Calculated properties

Sr9Cu2Zn4O14 (C2/m)
functional: DFT (r2SCAN)
K0: 93 GPa